Compound, Space group, Functional, ρ × λ (worst axis) [×10⁻¹⁶ Ω m²]
hexagonal Zr3NiPdAuAl3, No. 174, r2SCAN, 49.6
orthorhombic Ca6Ag5Ga, No. 65, r2SCAN, 17.1
Y3Te2Se, I4/mmm, r2SCAN+rVV10, 73.5
tetragonal GaAl4, No. 139, r2SCAN, 6.06